Calculated properties

When interstitial hydrogen near the interface between GeO₂ and Ge(110) (amorphous GeO₂ layer, 1.8 Å away from interface 2, bonded to 1 oxygen atom(s) when the charge is +1 and 1 when it is -1) is calculated with HSE06 hybrid DFT (remark: one site in one model; one charge is only metastable; the H stays a proton, with its electrons on the stack's own atoms; its depth differs with its charge; this method missed its lab check; includes rebonding), the configuration coordinate displacement ΔQ for the +1/-1 transition is 12.8 amu^½ Å.
We ran rev-vdW-DF2 on the band of the Si-O stretch of OH bonded to Hf and Si (one mode per cell) at the reacting site after the step O-Hf(NEtMe)(OH)2* + H2O → O-Hf(OH)3* + HNEtMe (earlier: Hf(NEtMe)4 binds at O-H and loses NEtMe as HNEtMe, then H2O replaces the grafted group's NEtMe with OH, releasing HNEtMe (twice)) on SiO₂(101) (α-cristobalite, 4.9 single silanols/nm²) (1.6 nm² surface cell) (remark: such values missed their lab check in r2SCAN+rVV10; the product may have lower forms) and found that its harm. freq. is 819 cm^-1.
When an O atom (neighbours Zn at 2.05 Å (which has 4 O), In at 2.05 Å (5 O), Zn at 2.07 Å (4 O), In at 2.28 Å (5 O); 2.5 Å from the defect) at an O vacancy (charge +2; the missing O was bonded to 1 In and 3 Zn; nearest metals Zn at 2.0 Å, Zn at 2.0 Å, Zn at 2.3 Å, In at 2.7 Å and In at 3.3 Å) in amorphous indium zinc oxide with an atomic In:Zn ratio of 2:1 (spectral broadening 1 eV, measured ZnO peak used as the energy calibration standard) is calculated with LAK with a full core hole on r²SCAN geometries (remark: not checked against measurements; a learned potential made the glass), the O K-edge absorption cross section at the 1st of 3 peaks is 0.83 Mb, the cross section at the 2nd of 3 maxima in the O K-edge NEXAFS is 0.84 Mb and the absolute height of the 3rd of 3 oxygen K-edge absorption peaks is 0.45 Mb.
When the bimolecular gas-phase exchange ZrF₄ + SiH₂Cl₂ → ZrHF₃ + SiHCl₂F is calculated with r²SCAN-D4//ωB97X-D3(BJ) (remark: not checked against measurements), the H(TS) − ΣH(isolated starting reactants) at 298 K for step 2 of 2 on the singlet path is 63.2 kJ/mol.
When an O atom (bonded to 2 In and 2 Zn; 3.09 Å from the defect) at an O vacancy (charge +2; the missing O was bonded to 4 Zn; nearest metals Zn at 2.0 Å, Zn at 2.1 Å, Zn at 2.3 Å, Zn at 2.5 Å and Zn at 3.5 Å) in amorphous indium zinc oxide with an atomic In:Zn ratio of 1:2 is calculated with LAK on r²SCAN geometries (remark: such values missed their lab check; a learned potential made the glass; includes a lasting rearrangement of the glass), the C_Q(¹⁷O) is -2.35 MHz.
We ran HSE06 hybrid DFT on the Y_Al–Y_Al pair in alpha-aluminum oxide in R3̄c (ground-state structure at each charge state q) (remark: not checked against measurements) and found that its change in defect formation energy at -1.5% volumetric strain under hydrostatic deformation, charge state 0 is 621 meV, its change in defect formation energy at +1.5% volumetric strain under hydrostatic deformation, charge state 0 is -609 meV, its strain-induced shift in formation energy under -2% in-plane biaxial strain on (001), charge state q = 0 is 1759 meV, its strain-induced shift in formation energy under +2% in-plane biaxial strain on (001), charge state q = 0 is -1660 meV, its formation energy at -1% strain under [100] uniaxial stress relative to the unstrained crystal, charge state 0, energetically most favourable orientation is 290 meV and its formation energy at +1% strain under [100] uniaxial stress relative to the unstrained crystal, charge state 0, energetically most favourable orientation is -314 meV.
We ran LAK on r²SCAN geometries on a Ga atom (bonded to 4 O; 2.83 Å from the defect) at an O vacancy holding one H (charge +1; as H on metal; the missing O was bonded to 3 In; nearest metals In at 2.2 Å, In at 2.5 Å, In at 2.6 Å, In at 2.8 Å and Ga at 3.0 Å) in amorphous indium gallium oxide with an atomic In:Ga ratio of 3:1 (remark: such values missed their lab check; a learned potential made the glass) and found that its gallium-71 quadrupolar coupling C_Q is -8.0 MHz.
We ran HSE06 on r²SCAN geometries on an O atom (bonded to 1 Ga and 2 Zn at 1.82 to 2.03 Å) in amorphous gallium zinc oxide with an atomic Ga:Zn ratio of 2:1 (defect-free, melt-quenched sample 6) (remark: such values missed their lab check; a learned potential made the glass) and found that its C_Q(¹⁷O) is 5.46 MHz.